| crystal | symmetry | theory | result |
|---|---|---|---|
| barium gold aluminum silicide Ba$_{2}$Au$_{4}$AlSi$_{3}$ | P-4m2 | DFT-r2SCAN | DOS(E$_{F}$) (with SOC) 0.38 per eV per atom |
| PdTa$_{2}$Se$_{2}$S$_{4}$ | C2/m | r2SCAN+rVV10 | CIELAB lightness L* 65; CIELAB red-green coordinate a* -2; b* value 0.00; metric chroma C*$_{ab}$ 2 |
| Sc2Co3Zn | R-3m | DFT-r2SCAN | 450 nm reflectance 54 %; 550 nm reflectance 54 %; 633 nm reflectance 56 %; 650 nm reflectance 56 % |
| SrMo$_{2}$O$_{12}$As$_{2}$ | P2$_{1}$/c | DFT-r2SCAN | Pugh's ratio B/G 1.81; longitudinal wave velocity 4.91 km/s; shear-wave speed c$_{s}$ 2.77 km/s; mean sound speed 3.09 km/s; Debye temperature (Θ$_{D}$) 381 K; minimum phonon thermal conductivity 1.0 W/m-K |
| MgZr(PO$_{4}$)$_{2}$·4H$_{2}$O | P-1 | DFT-r2SCAN | m$_{e}$* at 18° from [1−10] 1.3 m₀; m$_{e}$* at 13° from [110] 1.6 m₀ |
| zinc phosphide ZnP | P-1 | DFT-r2SCAN | ε$_{2}$ at 0.5 eV excluding the intraband (Drude) term 3.5; ε$_{2}$ at 0.75 eV excluding the intraband (Drude) term 3.0; ε$_{2}$ at 1 eV excluding the intraband (Drude) term 2.6; ε$_{2}$ at 1.25 eV excluding the intraband (Drude) term 2.5; ε$_{2}$ at 1.5 eV excluding the intraband (Drude) term 3.0; ε$_{2}$ at 2 eV excluding the intraband (Drude) term 5.4 |
| Ba6AuN3 | P2_1/m | r2SCAN+rVV10 | site-resolved magnetic moment (Au) 0.04 μ_B |
| Tl$_{2}$CsPBr$_{6}$ | R3m | r2SCAN+rVV10 | 4p-projected electron count per Br site in the occupied bands 5.3; normalized first moment of the occupied Br 4p projected density of states about the VBM -2.03 eV |